First-principles data

Compound  Symmetry  System  Theory  Result  observed
(100)-oriented Sc3Ga5O12 surface  Ia-3d  -  r²SCAN  specific surface energy 1.43 J/m²  -
K2Pt2Sn  C2/c  (11-1) surface  r2SCAN+rVV10  specific surface energy 0.57 J/m²  -
(001)-oriented Y2NiGaSi5 surface  Amm2  treated as non-magnetic  r²SCAN  specific surface energy 1.09 J/m²  -
Hg24Zn7MoSe32  C2  -  r2SCAN+rVV10  crystal density 7.48 g/cm3; E_compound − E_competing phases 68 meV atom⁻¹; cohesive energy 2.24 eV per atom; total DOS at the Fermi energy 0.05 per eV per atom  -
ZnAlSbTe  Pmn2_1  -  r²SCAN  modulus of elasticity in shear 28 GPa; modulus of elasticity 72 GPa  -
K2PbTe2  C2/c  -  HSE06  calculated smallest direct gap 1.92 eV; calculated Eg^SOC 1.62 eV  -
rock-salt ScN  Fm-3m  -  HSE06  calculated band gap Eg 0.91 eV  band gap 0.9 eV
Sr2CuO4  I4/mmm  -  r²SCAN  elongation of the equilibrium crystal shape 1; flatness of the equilibrium crystal shape 1.43; relative area of the most exposed facet family in the Wulff construction 42 %; weighted surface energy of the Wulff shape 0.838 J/m²; E_form (5 nm NP) -1.927 eV per atom; sphericity of the Wulff shape 0.87  -